DFT results

| formula | space group | theory | d ln M/d ln V | hydrostatic bulk modulus [GPa] |
|---|---|---|---|---|
| PtNi₉Ti₂ | #123 | r2SCAN meta-GGA | 4.27 | 216 |